Calculated properties

Co incorporated on the La sublattice (CoLa) in A-type La2O3 (charge -2, spin 1, about C1 symmetry, nucleus: La with 7 O at 2.37 to 2.71 Å and 1 Co at 3.10 Å, 3.1 Å from the atom with the most spin) was studied in r²SCAN on HSE06 geometries (remark: hardly checked against measurements for such a metal; the isotropic part lacks core polarization), where its isotropic hyperfine constant a_iso of ¹³⁹La equals -3.24 MHz and its axial component T of the ¹³⁹La A-tensor (A∥ = a_iso + 2T) equals -0.45 MHz.